First-principles data

the gas-phase reaction AlEt3 → AlEt2 + Et by PBE0-D3(BJ) => Al-L bond length in the reactant (L = leaving ligand, bound through C) 1.967 Å, Wiberg-Mayer bond order to the leaving group (total) 0.82, relaxed force constant of the breaking bond 216 N/m, total Bader charge of the departing ligand in the reactant complex -0.76 e, unrelaxed electronic dissociation energy 356 kJ mol⁻¹
gas-phase reaction AlMe2(iBu) → AlMe2 + iBu by PBE0-D3(BJ) => Al-L bond length in the reactant (L = leaving ligand, bound through C) 1.966 Å, Wiberg-Mayer bond order to the leaving group (total) 0.81, relaxed force constant of the breaking bond 217 N/m, total Bader charge of the departing ligand in the reactant complex -0.76 e, unrelaxed electronic dissociation energy 364 kJ mol⁻¹
gas-phase reaction AlMe2(vinyl) → AlMe2 + vinyl by PBE0-D3(BJ) => Al-L bond length in the reactant (L = leaving ligand, bound through C) 1.949 Å, Wiberg-Mayer bond order to the leaving group (total) 0.82, relaxed force constant of the breaking bond 239 N/m, total Bader charge of the departing ligand in the reactant complex -0.78 e, unrelaxed electronic dissociation energy 405 kJ mol⁻¹
gas-phase reaction Al(nPr)3 → Al(nPr)2 + nPr by PBE0-D3(BJ) => Al-L bond length in the reactant (L = leaving ligand, bound through C) 1.972 Å, Wiberg-Mayer bond order to the leaving group (total) 0.81, relaxed force constant of the breaking bond 212 N/m, total Bader charge of the departing ligand in the reactant complex -0.76 e, unrelaxed electronic dissociation energy 362 kJ mol⁻¹